Crystal & Symmetry & Functional & Remark & Structural energy difference relative to the Pbam form [meV atom⁻¹] \\
\hline
inverse spinel Cd2SnO4 & Imma & optB88-vdW & doubtful: it includes the strain energy of another functional's geometry & 22.09 \\